Calculated properties

| Formula | Space group | Case | Theory | Remark | E(0/+2) - E_VBM [eV] | Linear pressure coefficient of ε(+2/0) − E_VBM [meV/GPa] | Pressure coefficient of the (+2/0) transition level relative to the conduction band, as depth below the CBM [meV/GPa] |
|---|---|---|---|---|---|---|---|
| α-alumina | R-3c, no. 167 | nearest-neighbor Zr_Al–Hᵢ pair, lowest-energy structure taken separately for each charge | HSE | the pair may not be bound; not checked against measurements | 4.26 | -11 | 62 |